compound & space group & system & theory & remark & electron work function [eV] \\
\hline
Al3V & I4/mmm & (001) facet, outer planes as cut: AlV/Al2/AlV/Al2 at depths of 0.0/2.1/4.1/6.2 Å, axes: 3.8 × 3.8 × 8.3 Å & RPBE//rev-vdW-DF2 & not checked against measurements & 4.30 \\